{"formula": "YIn3N4", "sg": "#8", "xc": "r²SCAN", "crystallographic density Dx [g/cm³]": 6.26, "decomposition energy ΔEd (compound minus competing phases) [meV/atom]": 81, "cohesive energy per atom [eV/atom]": 4.29}
{"formula": "Ti5Re4Al", "sg": "P4/m", "xc": "r²SCAN", "crystallographic density Dx [g/cm³]": 11.05, "decomposition energy ΔEd (compound minus competing phases) [meV/atom]": 16, "cohesive energy per atom [eV/atom]": 6.21, "density of states at the Fermi energy [per eV per atom]": 0.64}
{"formula": "Cd2InMo3Se8", "sg": "R-3m", "xc": "r²SCAN", "crystallographic density Dx [g/cm³]": 5.99, "decomposition energy ΔEd (compound minus competing phases) [meV/atom]": 152, "cohesive energy per atom [eV/atom]": 3.54}
{"formula": "Mn3P", "sg": "#82", "xc": "r²SCAN", "crystallographic density Dx [g/cm³]": 6.20, "decomposition energy ΔEd (compound minus competing phases) [meV/atom]": 24, "cohesive energy per atom [eV/atom]": 3.66, "density of states at the Fermi energy [per eV per atom]": 0.60, "experimental value": "density 6.7 g/cm³"}